crystal  symmetry  case  theory  remark  net spin on all the O atoms [electrons]  net spin on all the Y atoms [electrons]  net spin on all the Zr atoms [electrons]
monoclinic ZrO2  P21/c  Y on Zr's site next to Y on Zr's site, charge -1, spin 1/2, about C1 symmetry  PBEsol on HSE06 geometries  this charge is never the stable one  1.04  -0.01  -0.04